Computed values

Calculations on [MoOF(OH)$_2$(H$_2$O)$_2$] in water (spin-1/2, in a distorted octahedral environment) with ωB97M-V/SMD//B3LYP-D4 with no outer waters yield a WBO(Mo–F) of 0.52, a WBI(Mo–O$_{oxo}$) of 1.86, a Mo–OH Wiberg bond index (min) of 0.73, a largest Mo–O(hydroxo) Wiberg bond index of 0.77, a lowest Mo–OH2 Wiberg bond index of 0.16 and a largest Mo–water Wiberg bond order of 0.27.